Simulation summary

r2SCAN gives monoclinic CaHf3N6Zr2 (C2/m) a σ_abs/V for a small spherical nanoparticle in water at λ = 400–700 nm of 45 μm²/μm³ and a σ_abs/V for a small spherical nanoparticle in water at λ = 700–1350 nm of 3.3 μm²/μm³.